DFT results

Formula; Space group; System; Method; Remark; Result
cyclopentadienyl (Cp) adlayer on Mo(111); -; periodic surface cell of 1.55 square nanometres; RPBE//rev-vdW-DF2; "not checked against measurements; lies above a mixture of thinner and denser layers in rev-vdW-DF2"; integral formation energy per adsorbate at 3.2 nm⁻², CH4(g)/H2(g) references 6.20 eV
Ge(110) with H termination away from the reaction site; -; reaction GeH3C4H9(g) → GeH2C4H9* + H* (dissociative adsorption) at two bonded surface atoms (bare Ge and bare Ge), 1.36 nm² simulation cell; HSE06-D3(BJ)//r2SCAN+rVV10; r2SCAN+rVV10 missed its lab check on barriers; "surface reaction barrier from the adsorbed reactant, E_act 0.72 eV; transition-state energy relative to the separated reactants -0.04 eV; energy barrier of the reverse step 2.05 eV; overall barrier height, largest energy difference between any state and a later, higher one 0.72 eV"
amorphous SiO2 after drying, with exposed, strained Si and a free OH coverage of 1.4 per nm²; -; "reaction C4H9S* → C4H8 + SH* at a full inhibitor layer of butanethiol (bound by BuSH → C4H9S* + H*; 0.7 per nm²), 1.45 nm² periodic slab model"; transition-state theory on optB88-vdW//r2SCAN+rVV10; "r2SCAN+rVV10 missed its lab check on layers' densities and losses; one patch of a glass that a learned potential made; the slab has a lower form"; "Arrhenius Ea,fwd at 250 °C 2.20 eV; common logarithm of the forward-reaction rate coefficient in s⁻¹ at 250 °C -6.8; log10 of the back-reaction rate constant in s⁻¹ at 250 °C -2.3; log10 of the desorption rate constant of the gaseous product in s⁻¹ at 250 °C 11.6"
W native oxide, modeled as a-WO3 with 4.1 OH/nm²; -; reaction Ru(tmm)(CO)3 → Ru(tmm)(CO)2* + CO (Ru(tmm)(CO)3 = tricarbonyl(trimethylenemethane)ruthenium), 1.46 nm² periodic slab model; HSE06-D3(BJ)//r2SCAN+rVV10; "r2SCAN+rVV10 missed its lab check on barriers; one patch of a glass that a learned potential made"; "ETS − EIS, with the adsorbed state as initial state (IS) 1.69 eV; transition-state energy relative to the separated reactants 1.05 eV"
ordered Hf0.5Zr0.5O2; P-1; P interstitial, atomically ordered alloy; HSE06 hybrid DFT; -; "d_min(P–O), q = +5 1.62 angstrom; d_min(P–O), q = +3 1.58 angstrom; d_min(P–O), q = +1 1.68 angstrom; d_min(P–O), q = -1 1.74 angstrom; d_min(P–Zr), q = -3 2.45 angstrom"
a Si dangling bond (backed by two Si and one O) near the interface of SiO2 on Si(001); -; 1.3 Å into the Si from interface 1; HSE06 hybrid DFT; one site in one model; "net spin magnetic moment in charge state +1 0.00 μB; minimum bond length at the Si atom (Si–O bond), charge state +1 1.597 angstrom; IAO-based partial atomic charge on Si at total charge +1 0.84 e"
cyclo[C(CHCH)CH(O)CHCHCHCH] adsorbed on Ru(10-15); -; -; rev-vdW-DF2; -; "minimum bond length from adsorbed-species carbon to surface ruthenium 2.09 angstrom; minimum bond length from adsorbed-species hydrogen to surface ruthenium 1.97 angstrom; minimum bond length from adsorbed-species oxygen to surface ruthenium 1.97 angstrom; d_C–H of the adsorbed species 1.24 angstrom; maximum C-C bond length within the adsorbate 1.54 angstrom; d_C–O of the adsorbed species 1.42 angstrom"
mono-H-terminated Si(111), one H per top-layer Si; -; "etch step (*Si)2SiBr2 + Br2(g) → (*Si)SiBr3 + *SiBr (Br2 breaking the Si-Si back bond; once the site has reacted with 1 HBr), in-plane supercell area: 1.15 nm2"; r2SCAN+rVV10; not checked against measurements; "energy of adsorption before the reaction step (negative if bound) -0.33 eV; ΔE (separated reactants → product, best site) -1.05 eV"
F_O in the TiN(001)/m-ZrO2(010)/TiN(001) stack; -; site coordinated to 1 Ti and 2 Zr, 2.0 Å from the electrode's surface plane at interface 1, 9.2×10¹³ cm⁻²; HSE06 hybrid DFT; "one site in one model; not checked against measurements"; formation energy with EF at the electrode Fermi level, relative to F2 and O2 molecules 0.61 eV
one Mo atom on free-standing graphene with a single C vacancy under 4% biaxial tensile strain; -; -; r2SCAN+rVV10; this method missed its lab check; "E_sheet + E_free atom − E_sheet+atom at the most stable site 7.88 eV; energy at the top of the pass-through barrier, relative to the atom far from the sheet -5.24 eV; energy relative to bulk Mo at its deepest site -1.89 eV; energy of the penetration transition state referenced to bulk Mo 0.75 eV; most favourable site energy, adatom on the perfect sheet taken as zero -7.41 eV; relative energy of the pass-through transition state (zero: adatom on pristine sheet) -4.78 eV"
free pair of neutral beryllium and chromium atoms; -; for the lowest-energy unrestricted determinant found; scalar-relativistic r2SCAN; -; "expectation value of the S² operator with the atoms 1.3 Å apart 6.24; expectation value of the S² operator with the atoms 1.4 Å apart 6.31; expectation value of the S² operator with the atoms 1.5 Å apart 6.40; expectation value of the S² operator with the atoms 1.6 Å apart 6.52; expectation value of the S² operator with the atoms 1.8 Å apart 12.02; expectation value of the S² operator with the atoms 2 Å apart 12.03"
AlN(10-10) with Al-NH2 and N-H surface groups, one on each top Al and N atom; -; reaction N-H* + AlEt3 → N-AlEt2* + C2H6 (first ligand exchange), 0.93 nm² simulation cell; r2SCAN+rVV10; this method missed its lab check on barriers; "surface reaction barrier from the adsorbed reactant, E_act 1.06 eV; transition-state energy relative to the separated reactants -0.57 eV; reverse reaction barrier relative to the adsorbed product state 2.06 eV"
non-crystalline Al2O3 with 7.2 surface OH groups per square nanometer; -; "reaction C5HF6O2* + H* → Hhfac at a full inhibitor layer of hexafluoroacetylacetone (enol) (bound by Hhfac + OH* → C5HO2F6* + H2O; 2.7 per nm²), 1.11 nm² periodic slab model"; transition-state theory on r2SCAN+rVV10; "this method missed its lab check on layers' densities and losses; one patch of a glass that a learned potential made; the loss may only thin the layer; the slab has a lower form"; "log10(net TOF / s⁻¹) at 150 °C, without competing reactions -4.3; log10(net TOF / s⁻¹) at 250 °C, without competing reactions 0.2; log10(net TOF / s⁻¹) at 350 °C, without competing reactions 3.1; log10(net TOF / s⁻¹) at 450 °C, without competing reactions 5.1"
InGaZnO4 (indium gallium zinc oxide); P2/m; complex of Hf on the In site and an O vacancy, ordered cation arrangement, In site coordinated by 6 O (mean bond 2.19 Å), O site coordinated by 1 Ga + 3 In (mean bond 2.15 Å), magnetization 1 μB in the +2 charge state and 0 μB in the +1 charge state, metastable geometry in the +1 charge state; HISS + one-dimensional multiphonon theory with HSE06 coupling; "one charge is never the lowest (negative U); the pair isn't bound at some charges; near or past the s-wave limit, so it only shows fast capture; such values missed their lab check badly, and real capture can be far faster"; direct multiphonon electron capture cross-section at 300 K, charge state +2 7.1e-12 cm²
atomic H adsorbed on Co/Si-terminated CoSi(100) precovered with 20.5 Co per nm²; -; periodic surface cell of 1.17 square nanometres; r2SCAN+rVV10//rev-vdW-DF2; "the same calculation in rev-vdW-DF2 missed its lab check on clean surfaces; the energy of spin polarization is rev-vdW-DF2's; the slab's lower magnetic state isn't used"; E_form (ref. H2(g)) -0.77 eV
vacancy-compensated layered hexagonal Al0.75Sc0.25N (buckling fixed at zero, 6.25 cation% Ca, 2.08% of N sites vacant); -; fully relaxed, single Al33Sc12Ca3N47 SQS; r2SCAN+rVV10; not checked against measurements; total energy relative to the wurtzite structure 83.5 meV per formula unit
polar orthorhombic (Pca21) HfO2 with Sr on 3.12% of the cation sites and compensating vacancies on 1.56% of the O sites; -; (111)-oriented film at +1% biaxial strain, single Hf31SrO63 special quasirandom structure, lowest unconstrained polarization-switching path found for 32 formula units; r2SCAN meta-GGA; not checked against measurements; ferroelectric switching barrier 52.6 meV per formula unit
previously adsorbate-free (110) face of rutile-structure TiO2 loaded with 2.6 HF per square nanometer; -; in-plane supercell area: 1.15 nm2; RPBE//r2SCAN+rVV10; "a rebuilt layer, which a real surface needn't reach; sensitive to the slab's thickness"; shift of the vacuum level from the unmodified surface, relative to the potential deep in the slab 0.11 eV
the gas-phase dissociative electron attachment e⁻ + InMeCl2 → InCl2⁻ + CH3; -; -; PBE0-D3(BJ)//ωB97X-D3(BJ); not checked against measurements; thermodynamic threshold (T = 0 K) -0.64 eV
amorphous Ga-Zn oxide (Ga:Zn = 1:2); -; "Ga atom (neighbours O at 1.79, 1.83 and 1.85 Å; nearest metal Ga at 2.88 Å; 1.65 Å from the defect) at an O vacancy (charge +1; the missing O was bonded to 3 Ga; nearest metals Ga at 1.6 Å, Ga at 1.9 Å, Ga at 2.4 Å, Zn at 3.5 Å and Zn at 3.7 Å)"; LAK on r2SCAN geometries; "not checked against measurements; a learned potential made the glass; the isotropic part lacks core polarization; this form is never the stable one in HSE06"; "Fermi contact term of the ⁶⁹Ga nucleus 875 MHz; ⁶⁹Ga hyperfine tensor eigenvalue closest to zero 816 MHz; ⁶⁹Ga hyperfine coupling Ayy (intermediate-magnitude principal value) 821 MHz; largest-magnitude principal value of the ⁶⁹Ga hyperfine tensor 988 MHz"
Ru at an Cu site in a-Cu50Zr50; -; mean of the per-site values; PBEsol on r2SCAN geometries; "not checked against measurements; a learned potential made the glass"; substitutional formation energy referenced to bulk Ru and bulk Cu -0.48 eV
gas-phase protolysis Rh(C2H4)2(acac) + HCOOH → Rh(C2H4)2(HCOO) + Hacac; -; Hacac: acetylacetone (enol), acac: acetylacetonate; transition-state theory with Eckart tunneling on PW6B95-D3(BJ)//ωB97X-D3(BJ); the same calculation in ωB97M-V missed its lab check on rates; "decadic logarithm of the reaction rate constant in cm³ per molecule per second at 100 °C in the high-pressure limit -14.9; decadic logarithm of the reaction rate constant in cm³ per molecule per second at 200 °C in the high-pressure limit -14.8; decadic logarithm of the reaction rate constant in cm³ per molecule per second at 300 °C in the high-pressure limit -14.7; decadic logarithm of the reaction rate constant in cm³ per molecule per second at 400 °C in the high-pressure limit -14.6"
zircon-type hafnium(IV) silicate; -; Hf vacancy, charge -3, spin 1/2, about Cs symmetry, nucleus: Hf with 8 O at 1.96 to 2.36 Å, 2.35 Å from the atom with the most spin; HSE06 hybrid DFT; "this charge is never the stable one; the isotropic part lacks core polarization"; "isotropic hyperfine coupling constant of ¹⁷⁷Hf -12.6 MHz; ¹⁷⁷Hf dipolar HFC A_dip (A∥ = A_iso + 2A_dip) -0.51 MHz"
Σ57 (227)[1-10] symmetric tilt grain boundary in CsCl-type RuAl; -; -; r2SCAN meta-GGA; -; distance from the centre of the largest interstitial void to the nearest atomic nucleus 2.03 angstrom
non-crystalline Ga2O3; -; Ga atom (bonded to 4 O at 1.82 to 1.90 Å) (the lower in coupling of 2 such), melt-quench model no. 1, without defects; LAK on r2SCAN geometries; "such values missed their lab check; a learned potential made the glass"; ⁷¹Ga QCC (C_Q) 16.8 MHz
elementary step Mo(C6H6)2* + * → Mo(C6H6)* + C6H6* on tetragonal MoSi2(112) with Si termination; -; -; harmonic transition-state theory on rev-vdW-DF2; "this method missed its lab check on barriers; the path may rise further; only an estimate, as no saddle converged"; "log10 kf(200 °C) in s⁻¹ -8.3; log10 kf(300 °C) in s⁻¹ -4.6; log10 kf(400 °C) in s⁻¹ -1.9; log10 kb (s⁻¹ per site, unit coverages) at 300 °C -31.8; log10 of the probability of reaction per surface impingement from the gas at 300 °C -12.9"
hydroxylated monoclinic HfO2(-111) surface (2.3 terminal OH/nm², 2.3 bridging OH/nm²); -; "surface O atom (bonded to H and Hf, and to Zr of the adsorbate; 0.1 Å above the adsorbate-free surface's top heavy atom) beside the adsorbed product of the step O-H* + ZrCl4 → O-ZrCl3* + HCl, surface coverage 0.76 nm⁻²"; HSE06 ΔSCF on r2SCAN+rVV10 geometries; "its lab check passed, but had no case like this; the product may have lower forms"; "EB(O 1s) (adsorbate-free surface E_vac = 0, calibrated to one experimental line) 537.16 eV; oxygen 1s core-electron binding energy shift (ΔCEBE) from the same level in the substrate 1.97 eV"
exchange reaction AlF3(g) + Si2H6(g) → AlHF2(g) + SiH3SiH2F(g); -; -; ωB97X-D3(BJ); -; "new Al–H bond length in the first product 1.56 angstrom; Mayer's bond order for the new aluminum-hydrogen bond in the first-listed product 0.97; Hirshfeld charge of Al in the first product 0.72 e; Si–F internuclear separation for the new bond in the second-listed product 1.61 angstrom; Mayer bond order of the second product's new silicon–fluorine bond 1.06; Hirshfeld partial charge on Si at the reaction center of the second product 0.33 e"
HfO2-on-SiO2 dielectric stack on the (001) surface of silicon; -; "Si atom (bonded to 1 O at 1.64 Å and 3 Si at 2.38 to 2.47 Å; 1.3 Å from the defect's centre; 0.2 Å into the Si from the Si/SiO2 interface at the channel's lower face) at an O vacancy (charge 0; 0.9 Å into the amorphous SiO2 from the Si/SiO2 interface at the channel's lower face) in a stack"; PBEsol ΔSCF on HSE06 geometries; "atoms' shifts narrowly missed their lab check; one small model of the interface; the frozen core made Si's shifts 12% too large in test molecules"; "ΔBE(Si 2p) vs. the interior mean of defect-free Si 1.04 eV; Si 2p initial-state shift with respect to the average binding energy in the interior of the silicon without the defect 0.68 eV; contribution of final-state effects to ΔEB(Si 2p), measured from the mean EB inside the Si without the defect 0.36 eV"
formation of Al(CH3CH(CH2)CH3)* and I* from Al(CH3CH(CH2)CH3)I* on the Al-terminated (110) facet of Al3Ta; -; -; harmonic transition-state theory on optB88-vdW//rev-vdW-DF2; "the same calculation in rev-vdW-DF2 missed its lab check on barriers; no saddle was found on the path"; "log10 kf(200 °C) in s⁻¹ 9.6; log10 kf(300 °C) in s⁻¹ 10.4; log10 kf(400 °C) in s⁻¹ 10.9; log10 kb (s⁻¹ per site, unit coverages) at 300 °C 13.0"
reaction OsS2(g) + e⁻ → OsS⁺(g) + S(g) + 2e⁻; -; -; PBE0-D3(BJ)//ωB97X-D3(BJ); "not checked against measurements; a ground state's spin is unsure"; thermodynamic threshold (T = 0 K) 13.12 eV
ionizing collision of an electron with a free MoO2Cl2(OH2) molecule producing MoO2Cl(OH2) + Cl⁺ + 2e; -; -; PBE0-D3(BJ)//ωB97X-D3(BJ); not checked against measurements; thermodynamic threshold (T = 0 K) 16.50 eV